Formula	Case	Method	Remark	Stable charge state across the Si0.25Ge0.75 band gap [e]
an O vacancy with added NH near the interface of SiO2 on relaxed Si0.25Ge0.75(001)	0.0 Å into the amorphous SiO2 from interface 1	HISS	one site in one model; shallow levels aren't counted	0.00